Computed values

| Compound | Space group | Theory | Result |
|---|---|---|---|
| Ge11C5 | P3m1 | PBEsol | atomic volume 17.1 A^3/atom |
| MgCdSe2 | P4/mmm | HSEsol | softest optical mode frequency at q = 0 (negative if unstable) 53.38 1/cm |